Calculated properties

- Zn-doped GaAs (F-43m, 3.4×10²⁰ cm⁻³, 1.56% of Ga sites substituted), periodic charge-neutral doping, pristine r2SCAN lattice constants, SOC not included: TASK on r²SCAN geometries (remark: not checked against measurements) E$_V$ − E$_F$ 0.147 eV, E$_C$ − E$_F$ 1.667 eV
- heavily doped Ge (Fd-3m) with Tl substituting for 1.56% of the host atoms (6.8×10²⁰ cm⁻³), periodic charge-neutral doping, pristine r2SCAN lattice constants, SOC not included, using the L-valley conduction band edge: r2SCAN (remark: not checked against measurements) VBM position above E$_F$ in the charged, jellium-compensated undoped cell with the same hole count 0.327 eV
- Ga-doped SiGe (F-43m, 3.7×10²⁰ cm⁻³, 1.56% of Ge sites substituted), chemically ordered alloy, periodic neutral impurities, r2SCAN lattice of the undoped host, spin-orbit coupling neglected: r2SCAN (remark: not checked against measurements) distance of the Fermi level below the top of the valence band when as many holes are added to the undoped host's rigid bands 0.190 eV, DOS at the Fermi level in the rigid-band approximation (undoped host, same hole density) 3e+21 per eV per cm³
- Al-doped 3C-SiC (F-43m) with 6.25% of the Si sites substituted (3.0×10²¹ cm⁻³), periodic charge-neutral doping, pristine r2SCAN lattice constants, SOC not included: HSE06 on r²SCAN geometries (remark: not checked against measurements) VBM position above E$_F$ in the charged, jellium-compensated undoped cell with the same hole count 0.294 eV
- 2H-WSe2 (P63/mmc) with Nb on 3.12% of the W sites (5.0×10²⁰ cm⁻³), bulk layered crystal, periodic array of neutral dopants, at the undoped r2SCAN+rVV10 lattice, no spin-orbit coupling: r²SCAN on r²SCAN+rVV10 geometries (remark: not checked against measurements; the sampled k-points may miss some valleys) E$_V$ − E$_F$ 0.227 eV, E$_C$ − E$_F$ 1.334 eV
- GaAs:Ge (F-43m, [Ge] = 1.4×10²¹ cm⁻³, 6.25% of the As sublattice), periodic charge-neutral doping, pristine r2SCAN lattice constants, SOC not included: HSE06 on r²SCAN geometries (remark: not checked against measurements) VBM position above E$_F$ in the charged, jellium-compensated undoped cell with the same hole count 0.358 eV
- Ge (Fd-3m) with B on 0.781% of the Ge sites (3.4×10²⁰ cm⁻³), periodic array of neutral dopants, at the undoped r2SCAN lattice, no spin-orbit coupling, conduction band edge taken at L: LAK on r²SCAN geometries (remark: not checked against measurements) E$_V$ − E$_F$ 0.206 eV, E$_C$ − E$_F$ 0.942 eV
- Ta-doped 2H-MoSe$_2$ (P63/mmc) with 3.12% of Mo sites substituted (5.0×10²⁰ cm⁻³), layered bulk crystal, periodic neutral dopants, pristine r2SCAN+rVV10 cell, no SOC: LAK on r²SCAN+rVV10 geometries (remark: not checked against measurements) distance of the Fermi level below the top of the valence band when as many holes are added to the undoped host's rigid bands 0.244 eV, DOS at the Fermi level in the rigid-band approximation (undoped host, same hole density) 3.2e+21 per eV per cm³
- Ge-doped InAs (F-43m, 5.6×10²⁰ cm⁻³, 3.12% of As sites substituted), neutral dopants in a periodic supercell, lattice constants fixed at the undoped r2SCAN+rVV10 values, without SOC: HSE06 on r²SCAN geometries (remark: not checked against measurements) distance of the Fermi level below the top of the valence band when as many holes are added to the undoped host's rigid bands 0.190 eV, DOS at the Fermi level in the rigid-band approximation (undoped host, same hole density) 4.5e+21 per eV per cm³
- hexagonal GaN (P63mc) with Zn substituting for 2.78% of the Ga atoms (1.2×10²¹ cm⁻³), periodic charge-neutral doping, pristine r2SCAN lattice constants, SOC not included: TASK on r²SCAN geometries (remark: not checked against measurements) E$_V$ − E$_F$ 0.125 eV, E$_C$ − E$_F$ 3.022 eV
- 4H-SiC (P63mc) with Ga on 2.78% of the Si sites (1.3×10²¹ cm⁻³), periodic array of neutral dopants, site beside 4 C (hexagonal), at the undoped r2SCAN lattice, site symmetry 3m, no spin-orbit coupling: TASK on r²SCAN geometries (remark: not checked against measurements; another form is close in energy, and other methods may prefer it) VBM position above E$_F$ in the charged, jellium-compensated undoped cell with the same hole count 0.203 eV
- 4.5×10²⁰ cm⁻³ B-doped SiC (polytype 3C, F-43m, Si-site dopant fraction 0.926%), periodic charge-neutral doping, pristine r2SCAN lattice constants, SOC not included: LAK on r²SCAN geometries (remark: not checked against measurements) VBM position above E$_F$ in the charged, jellium-compensated undoped cell with the same hole count 0.068 eV
- Cd-doped GaAs (F-43m, 6.9×10²⁰ cm⁻³, 3.12% of Ga sites substituted), periodic charge-neutral doping, pristine r2SCAN lattice constants, SOC not included: HSE06 on r²SCAN geometries (remark: not checked against measurements) VBM position above E$_F$ in the charged, jellium-compensated undoped cell with the same hole count 0.232 eV
- SiGe (F-43m) with B on 3.12% of the Ge sites (7.3×10²⁰ cm⁻³), ordered alloy, periodic array of neutral dopants, at the undoped r2SCAN lattice, no spin-orbit coupling: TASK on r²SCAN geometries (remark: not checked against measurements) E$_V$ − E$_F$ 0.322 eV, E$_C$ − E$_F$ 1.401 eV
- SiGe:Ga (F-43m, [Ga] = 1.5×10²¹ cm⁻³, 6.25% of the Si sublattice), chemically ordered alloy, periodic neutral impurities, r2SCAN lattice of the undoped host, spin-orbit coupling neglected: r2SCAN (remark: not checked against measurements) distance of the Fermi level below the top of the valence band when as many holes are added to the undoped host's rigid bands 0.451 eV, DOS at the Fermi level in the rigid-band approximation (undoped host, same hole density) 5.5e+21 per eV per cm³
- Mg-doped InAs (F-43m, 6.6×10²⁰ cm⁻³, 3.7% of In sites substituted), neutral dopants in a periodic supercell, lattice constants fixed at the undoped r2SCAN+rVV10 values, without SOC: LAK on r²SCAN geometries (remark: not checked against measurements) E$_V$ − E$_F$ 0.187 eV, E$_C$ − E$_F$ 0.837 eV
- C-doped InP (F-43m, 3.1×10²⁰ cm⁻³, 1.56% of P sites substituted), neutral dopants in a periodic supercell, lattice constants fixed at the undoped r2SCAN+rVV10 values, without SOC: TASK on r²SCAN geometries (remark: not checked against measurements) distance of the Fermi level below the top of the valence band when as many holes are added to the undoped host's rigid bands 0.116 eV, DOS at the Fermi level in the rigid-band approximation (undoped host, same hole density) 4e+21 per eV per cm³
- Ge (Fd-3m) with Tl on 0.781% of the Ge sites (3.4×10²⁰ cm⁻³), periodic array of neutral dopants, at the undoped r2SCAN lattice, no spin-orbit coupling, conduction band edge taken at L: TASK on r²SCAN geometries (remark: not checked against measurements) VBM position above E$_F$ in the charged, jellium-compensated undoped cell with the same hole count 0.235 eV
- Si (Fd-3m) with Ga on 1.56% of the Si sites (7.7×10²⁰ cm⁻³), periodic array of neutral dopants, at the undoped r2SCAN lattice, no spin-orbit coupling: HSE06 on r²SCAN geometries (remark: not checked against measurements) VBM position above E$_F$ in the charged, jellium-compensated undoped cell with the same hole count 0.259 eV
- hexagonal SiC (4H, P6₃mc) with 1.0×10²¹ B atoms/cm³ occupying 2.08% of the C positions, charge-neutral periodic doping, quasicubic site bonded to 4 silicon atoms, cell fixed to the undoped r2SCAN lattice, dopant site symmetry 3m, no spin-orbit interaction: LAK on r²SCAN geometries (remark: not checked against measurements; another form is close in energy, and other methods may prefer it) VBM position above E$_F$ in the charged, jellium-compensated undoped cell with the same hole count 0.165 eV
- indium-doped Si$_3$Ge (P-4m2) containing 2.5×10²⁰ cm⁻³ of substitutional In_Si (0.694% of that sublattice), ordered alloy, periodic array of neutral dopants, site beside 2 Si and 2 Ge, at the undoped r2SCAN lattice, site symmetry mm2, no spin-orbit coupling: LAK on r²SCAN geometries (remark: not checked against measurements; another form is close in energy, and other methods may prefer it) distance of the Fermi level below the top of the valence band when as many holes are added to the undoped host's rigid bands 0.143 eV, DOS at the Fermi level in the rigid-band approximation (undoped host, same hole density) 2.9e+21 per eV per cm³
- 2H-WSe2 (P63/mmc) with V on 2% of the W sites (3.2×10²⁰ cm⁻³), bulk layered crystal, periodic array of neutral dopants, at the undoped r2SCAN+rVV10 lattice, no spin-orbit coupling: TASK on r²SCAN+rVV10 geometries (remark: not checked against measurements; the sampled k-points may miss some valleys) VBM position above E$_F$ in the charged, jellium-compensated undoped cell with the same hole count 0.210 eV
- C-doped GaAs (F-43m, 6.9×10²⁰ cm⁻³, 3.12% of As sites substituted), periodic charge-neutral doping, pristine r2SCAN lattice constants, SOC not included: r2SCAN (remark: not checked against measurements) VBM position above E$_F$ in the charged, jellium-compensated undoped cell with the same hole count 0.224 eV
- boron-doped Si$_3$Ge (P-4m2) containing 2.5×10²⁰ cm⁻³ of substitutional B_Si (0.694% of that sublattice), ordered alloy, periodic array of neutral dopants, site beside 4 Si, at the undoped r2SCAN lattice, site symmetry -42m, no spin-orbit coupling: TASK on r²SCAN geometries (remark: not checked against measurements; another form is close in energy, and other methods may prefer it) VBM position above E$_F$ in the charged, jellium-compensated undoped cell with the same hole count 0.164 eV